According to r2SCAN, Mg2P2O7·2H2O (space group Imm2) has a volume of 10.0 Å3/atom.